r2SCAN run on amorphous-phase InGaZnO4, Zn atom (bonded to 4 O at 1.84 to 2.06 Å), pristine, quenched model 1 (remark: such values missed their lab check; a learned potential made the glass) finished: ⁶⁷Zn NMR quadrupolar coupling parameter C_Q = -27.5 MHz, electric-field-gradient (EFG) asymmetry η = 0.73
LAK on r2SCAN geometries run on amorphous In-Zn oxide (In:Zn = 1:3), Zn atom (bonded to 5 O; 3.84 Å from the defect) at interstitial H (charge -1; as H on metal; nearest metals Zn at 1.7 Å, Zn at 1.7 Å, Zn at 2.5 Å, Zn at 2.7 Å and Zn at 2.8 Å) (remark: such values missed their lab check; a learned potential made the glass; usually not the lowest form at this charge) finished: ⁶⁷Zn NMR quadrupolar coupling parameter C_Q = 18.5 MHz
r2SCAN run on a-Ga-Zn-O (cation ratio Ga:Zn = 1:1), Zn atom (bonded to 4 O; 3.77 Å from the defect) at interstitial H (charge -1; as H on metal; nearest metals Zn at 1.6 Å, Zn at 1.9 Å, Ga at 2.2 Å, Ga at 3.0 Å and Ga at 3.1 Å) (remark: such values missed their lab check; a learned potential made the glass; usually not the lowest form at this charge) finished: ⁶⁷Zn NMR quadrupolar coupling parameter C_Q = -23.5 MHz, electric-field-gradient (EFG) asymmetry η = 0.36
r2SCAN run on In-Ga-Zn oxide (amorphous, 1:1:4 metal atomic ratio), Zn atom (bonded to 4 O; 3.65 Å from the defect) at interstitial H (charge -1; as H on metal; nearest metals In at 1.8 Å, In at 2.0 Å, Zn at 3.0 Å, Zn at 3.0 Å and Zn at 3.2 Å) (remark: such values missed their lab check; a learned potential made the glass; usually not the lowest form at this charge; includes a lasting rearrangement of the glass) finished: ⁶⁷Zn NMR quadrupolar coupling parameter C_Q = -23.6 MHz, electric-field-gradient (EFG) asymmetry η = 0.85